Calculated properties

* AgNi7 (Fm-3m): DFT-r2SCAN average DOS within approximately ±0.2 eV of the Fermi level 1.175 states/eV per atom, spin polarization around the Fermi energy -78.70 %, largest single-site spin moment (m_max) 0.823 μB
* Y2PN2 (I4/mmm): DFT-HSE06 theoretical electronic band gap 0.00 eV
* Al8Cu (I4/mmm): DFT (LDA) theoretical electronic band gap 0.00 eV
* B4 magnesium sulfide, hexagonal wurtzite as starting point: PET-OMAD-S (machine-learned potential) bulk modulus 56 GPa [observed: MgS (Fm-3m): bulk modulus = 78.9 GPa]
* PbZrSr2O6 (C2/m): DSH theoretical electronic band gap 4.83 eV
* BaSr2AsPO8 (R3m): DFT-r2SCAN enthalpy of formation -2.86 eV atom⁻¹
* YNiS3 (Pnma), -3% biaxial strain in the (001) plane, other dimensions held: SOGGA average DOS within approximately ±0.4 eV of the Fermi level 0.458 states/eV per atom
* Cu2Ni9Fe (P4/mmm), -1.2% axial strain in the [001] direction: DFT-r2SCAN average DOS within approximately ±0.4 eV of the Fermi level 0.889 states/eV per atom, spin polarization around the Fermi energy -64.60 %, largest single-site spin moment (m_max) 3.114 μB, E_strain 0.613 meV per atom, stress along the uniaxial loading direction (positive for tension) -1.512 GPa